Within DFT (LDA), orthorhombic Au1 Ga2 Zn1 in Cmcm (remark: doubtful: it includes the strain energy of another functional's geometry) is found to have a formation energy of -0.1 eV per atom.